With GGA-PBE, we obtain for Y₄Sb₂O (#139) (remark: doubtful) a mean nearest-neighbor separation of 2.718 Å, a c-axis length of 16.93 Å and an average Y-site bond length (first coordination sphere) of 2.959 Å.
Calculations on PHF₂ (#19) (-1% equibiaxial strain in (001)) with r2SCAN+D3(BJ) yield a mean atomic volume of 12.0 Å³ per atom.
Calculations on InBN₂ (#156) with GGA-PBEsol yield a mean atomic volume of 10.6 Å³ per atom.
Calculations on a 2D form of V₃GeSe₈ with GGA-PBE yield a net magnetic moment μ of 0.06 μB/atom.